Within G0W0@ωB97X-D3(BJ)//ωB97X-D3(BJ), gaseous SiF2BrI (name: bromodifluoroiodosilane) is found to have a binding energy of occupied level 1 counted down from the HOMO, degenerate levels counted once of 10.7 eV, a binding energy of occupied level 2 counted down from the HOMO, degenerate levels counted once of 11.9 eV, a binding energy of occupied level 3 counted down from the HOMO, degenerate levels counted once of 11.9 eV, a binding energy of occupied level 4 counted down from the HOMO, degenerate levels counted once of 12.8 eV, a binding energy of occupied level 5 counted down from the HOMO, degenerate levels counted once of 14.8 eV and a binding energy of occupied level 6 counted down from the HOMO, degenerate levels counted once of 16.1 eV.
Within LAK on r²SCAN geometries, W-doped InGaZnO4 (R3m, 4% of In sites, 4.9×10²⁰ cm⁻³) (Ga, Zn in separate layers, ordered array of neutral dopants, undoped-host r2SCAN cell, site point group 3m, SOC off) (remark: not checked against measurements; dopant states pin the Fermi level, so the carrier count is an estimate) is found to have a dopant-induced energy shift of the lowest level arising from conduction-band-edge splitting in the majority-spin channel of -0.024 eV, a spectral weight of the lowest sublevel of the split conduction band edge (majority spin) of 87 %, a doping-induced shift of the second-lowest majority-spin CBM sublevel of 0.284 eV and a SW of the second-lowest conduction-band-edge sublevel, majority spin of 12 %.
The etch step (*Si)2(*SiCl)SiCl + ClF3(g) → (*Si)2SiClF + *SiCl(ClF2) (ClF3 breaking the Si-Si dimer bond) on dimerized Si(100)-(2×1) with one terminal Si-Cl bond per dimer atom (1.18 nm² surface cell) was studied in r²SCAN+rVV10, where its Si–F distance of the newly created bond at the product geometry equals 1.65 Å and its Si–Cl distance of the newly created bond at the product geometry equals 2.30 Å.
Within transition-state theory with Eckart tunneling on ωB97M-V//ωB97X-D3(BJ), the protolytic elimination of CH4 from Al(CH3)2Cl + H2O2 to form Al(CH3)(OOH)Cl in the gas phase (remark: this method missed its lab check on rates) is found to have a log10 k at 100 °C (high-pressure limit, k in cm³ molecule⁻¹ s⁻¹) of -14.4, a log10 k at 200 °C (high-pressure limit, k in cm³ molecule⁻¹ s⁻¹) of -14.3, a log10 k at 300 °C (high-pressure limit, k in cm³ molecule⁻¹ s⁻¹) of -14.2 and a log10 k at 400 °C (high-pressure limit, k in cm³ molecule⁻¹ s⁻¹) of -14.1.
Within HSE06 on r²SCAN+rVV10 geometries, a parallel bilayer of H-WTe2 on HfS2 in AbC AbA stacking (site order bottom to top, uppercase = anion, coherently strained layers) (remark: not checked against measurements; rough, as the gap is nearly or fully closed) is found to have a theoretical energy band gap of 0.13 eV.
Within ωB97M-V/SMD//B3LYP-D4, aq. Br2 oxidation of AlCl2(H2O)-PH2 (Al-P bond, AlP cluster model) (3 additional explicit water molecules, 1 M etchant, stepwise oxidation) (remark: this method missed its lab check; rough, as its top isn't a saddle; the metal has fewer neighbors than in many solids, so may react far more easily than its film; the metal may hold too few waters; ωB97M-V's barriers on metals are below measured ones) is found to have a gas-phase electronic term ΔE‡_gas of the Gibbs energy of activation at 25 °C of 32.3 kJ/mol, a solvation contribution to the Gibbs free energy of activation (implicit solvent, 25 °C) of -30.4 kJ/mol, a zero-point energy contribution to the Gibbs free energy of activation at 25 °C of 0.9 kJ/mol, a thermal correction to ΔH‡ at 25 °C (ZPE not included) of -3.0 kJ/mol and an entropy term (-TΔS) of the free energy barrier at 25 °C of 4.3 kJ/mol.
the CH3CH2OH* → CH3CHOH* + H* step on an Ru(0001) slab with 1.9 chd per nm² already adsorbed (1.59 nm² cell, chd: 1,3-cyclohexadiene) was studied in RPBE//rev-vdW-DF2 (remark: the reactant is unbound in this method, so this means little), where its forward activation barrier from the adsorbed reactant equals 0.95 eV.
a bilayer of GaSe-type Ga2SSe (S-Ga-Ga-Se from the bottom) on PtSe2 sliding from AbC AbbA to AbC BccB stacking (site order bottom to top, uppercase = anion, coherently strained layers) was studied in rev-vdW-DF2 (remark: not checked against measurements; sensitive to the choice of valence shells), where its interlayer binding energy (in AbC AbbA stacking) equals 17.13 meV/Å², its sliding barrier height leaving AbC AbbA stacking equals 22.37 meV per unit cell, its sliding barrier per area out of AbC AbbA stacking equals 1.884 meV/Å², its sliding barrier per unit cell out of AbC BccB stacking equals 12.69 meV per unit cell and its peak interlayer shear stress (out of AbC AbbA stacking) equals 446 MPa.
Within hybrid DFT (HSE06), La_Al point defect close to the interface of amorphous Al2O3 on amorphous InGaZnO4 (4-coordinated site (all O) in amorphous InGaZnO4, 0.7 Å away from interface 2) (remark: one site in one model; shallow levels aren't counted; includes a wider rearrangement of the stack) is found to have a charge state stable throughout the band gap of amorphous InGaZnO4 of 0.00 e.
Within PBE0-D3(BJ)//ωB97X-D3(BJ), gaseous TeH(NHtBu) (name: (tert-butylamido)hydridotellurium) (remark: not checked against measurements) is found to have a first vertical ionization energy of 8.20 eV, an adiabatic EA with the anion optimized to a complex of weakly interacting fragments of 0.56 eV and a VDE of the anionic complex of weakly interacting fragments of 2.39 eV.
The nearest metal to an H on metal at an O vacancy holding one H (charge -1; with two electrons trapped on metals) in non-crystalline In–Ga–Zn oxide with [In]:[Ga]:[Zn] = 4:1:1 was studied in LAK ΔSCF on r²SCAN geometries (remark: not checked against measurements; a learned potential made the glass; most sites may ionize in a larger cell; some sites aren't minima in HSE06; most sites are probably less stable than at charge +1), where its 1-standard-deviation spread of the Ga 2p XPS chemical shift over the 4 sites at which that atom is gallium equals 0.08 eV.
Pt_Si in β-carborundum (3C polytype, charge +1, spin 1/2, about C1 symmetry, nucleus: C with 3 Si at 1.86 to 1.91 Å and 1 Pt at 2.02 Å, 2.02 Å from the atom with the most spin) was studied in r²SCAN on HSE06 geometries (remark: in a test radical the isotropic part was over 25% off the all-electron value), where its ¹³C Fermi contact term a equals 18.7 MHz and its ¹³C anisotropic hyperfine parameter b (A∥ = a + 2b) equals 11.9 MHz.
Within DFT (r2SCAN), Cu substitution for Mo at the (114)[1-10] symmetric tilt GB in C11b-type MoSi2 (solute swapped for a Mo atom 2.6 Å from the plane of the boundary, one per 0.81 nm² of boundary area) (remark: not checked against measurements) is found to have an E_seg vs. substitutional solute in bulk MoSi2 (E_seg < 0: segregation favored) of -0.58 eV.
Within PW6B95-D3(BJ)//ωB97X-D3(BJ), the metathesis reaction ZrCl4 + SiF4 → ZrCl3F + SiClF3 in the gas phase (remark: not checked against measurements) is found to have an enthalpy of reaction at 298 K of 35.5 kJ/mol.
Within DFT (PBEsol), C diffusion along the Σ19 (331)[1-10] symmetric tilt grain boundary in fcc Cu (remark: the same calculation in r2SCAN missed its lab check) is found to have a segregation energy relative to the most stable site in bulk Cu (negative = favourable) of -0.98 eV.
An S atom (bonded to H and C, and to Ge of the surface) of intact adsorbed BuSH on unpassivated germanium (100) in the p(2×2) tilted-dimer structure (coverage 0.78 × 10¹⁴ cm⁻²) was studied in r²SCAN ΔSCF on r²SCAN+rVV10 geometries (remark: its lab check passed, but had no case like this; less sure, as electrons probably drifted into a level that the hole pulls down), where its S 2p3/2 core-level binding energy (CLBE, from the surface's pre-adsorption vacuum level, aligned to one measured peak) equals 168.98 eV.
Sb-doped InGaZnO4 (R3m, 4% of Zn sites, 4.9×10²⁰ cm⁻³) (layered Ga/Zn ordering, periodically repeated neutral impurities of Cs symmetry, r2SCAN lattice of the pure host crystal, spin-orbit coupling not included) was studied in LAK on r²SCAN geometries (remark: the same calculation in HSE06 missed its lab check), where its theoretical bandgap shift of the undoped host with the same number of added electrons and a uniform compensating background equals 0.006 eV, its optical gap widening in a charged cell of the undoped host with as many extra electrons and a uniform positive background equals 0.773 eV, its optical mass of the pristine host at the same free-electron density with compensating jellium equals 0.359 mₑ and its unscreened Drude plasma energy with the dopants replaced by jellium at the same free-electron density equals 1.37 eV.
Within ωB97X-D3(BJ), the vapor-phase protolysis CrO2Cl2 + CH3CH(CH3)OH -> CrO2(CH3CH(CH3)O)Cl + HCl is found to have a r(Cr–Cl) of the reacting bond in the first reactant of 2.11 Å, a Mayer bond index for the Cr-Cl bond that reacts in the first reactant of 1.05, a Cr partial charge in the first reactant (Hirshfeld scheme) of 0.70 e, an internuclear distance of the reacting H–O bond in the second reactant of 0.96 Å and a second-reactant Mayer bond order for the H–O bond that undergoes reaction of 0.98.
Ge–Si bond cleavage in GeH(SiH3)(OH)-SiH3 (a cluster model of SiGe) by aqueous F⁻ in the presence of NH4⁺ (extra explicit H2O: 3, etchant: 1 mol/L, preassociated, pathway: direct, no adduct) was studied in PBE0-D3(BJ)/SMD//B3LYP-D4 (remark: this method missed its lab check), where its ΔGRC relative to isolated reactants (T = 25 °C) equals 21.3 kJ/mol, its free energy at 25 °C of the bond-cleaved intermediate with a new group on the centre, relative to the isolated reactants equals 132.1 kJ/mol, its ΔG‡(TS2, H transfer) measured from the separated reactants at 25 °C equals 131.1 kJ/mol and its relative free energy of the product complex (PC) at 25 °C, with the sum of the isolated reactants set to zero equals 35.9 kJ/mol.
The (Zn_Al–Va_O) defect complex in α-aluminum(III) oxide (most stable geometry for each charge state) was studied in DD-r²SCAN (remark: not checked against measurements), where its (+1/0) level relative to the valence band maximum equals 4.78 eV, its d(ET − EV)/dp, +1/0 level equals -15 meV/GPa and its pressure coefficient of the (+1/0) transition level relative to the conduction band, as depth below the CBM equals 65 meV/GPa.
Within r²SCAN+rVV10//rev-vdW-DF2, the reaction 3 Mo((CH3)3CN)2(N(CH3)2)2(g) + 5 SiCl4(g) → Mo3Si(s) + 6 CH3C(CH2)CH3(g) + 6 CH3NCH2(g) + 4 SiCl2(g) + 3 N2(g) + 12 HCl(g) (remark: this method missed its lab check, putting depositions too far uphill) is found to have a ΔE_elec of reaction of 28.53 eV, a ΔrG at 200 °C, pi = 1 bar for every gas of 8.95 eV, a ΔrG at 300 °C, pi = 1 bar for every gas of 5.38 eV and a ΔrG at 400 °C, pi = 1 bar for every gas of 1.81 eV.
Within harmonic transition-state theory on RPBE//rev-vdW-DF2, the reaction HfH(NH2)(Cp)* → HfH(NH2)* + (Cp)* on Hf/N-terminated HfN(100) (remark: a much lower path may exist; DFT didn't follow the whole path) is found to have a 200 °C forward rate constant, log10(k/s⁻¹) of -5.3, a 300 °C forward rate constant, log10(k/s⁻¹) of -2.1, a 400 °C forward rate constant, log10(k/s⁻¹) of 0.2 and a log10 kb (s⁻¹ per site, unit coverages) at 300 °C of 6.9.
Si3H8* → SiH3SiH2SiH2* + H* on Si-terminated C54-TiSi2(111) with preadsorbed C6H6 at 1.7 nm⁻² (surface cell area 1.82 nm²) was studied in harmonic transition-state theory on optB88-vdW//rev-vdW-DF2 (remark: the same calculation in rev-vdW-DF2 missed its lab check on clean surfaces' barriers; an adsorbed state may be short-lived; the saddle is mainly another motion than the bond's breaking; may be too fast, as any rise to the separated fragments isn't counted), where its log10 kb (s⁻¹ per site, unit coverages) at 300 °C equals 8.9.
Within rev-vdW-DF2, the reaction Ni(iPr-amd)2(g) + Al(CH3)3(g) → NiAl(s) + HiPr-amd(g) + CH3CHCH2(g) + 5/3 CH3CCH(g) + CH3CN(g) + HCN(g) + 25/6 H2(g) (HiPr-amd: N,N'-diisopropylacetamidine, iPr-amd: N,N'-diisopropylacetamidinate) (remark: this method missed its lab check, putting depositions too far uphill) is found to have a ΔE_elec of reaction of 5.88 eV, a ΔrG at 200 °C, pi = 1 bar for every gas of -0.61 eV, a ΔrG at 300 °C, pi = 1 bar for every gas of -1.73 eV and a ΔrG at 400 °C, pi = 1 bar for every gas of -2.86 eV.